Computed values

| compound | symmetry | case | theory | calculated E_gap (HOMO-LUMO) [eV] |
|---|---|---|---|---|
| ZrPtSe4 | C2/m | neutral Pt interstitial, 36-atom cell | HSE06+D3(BJ) | 0.137 |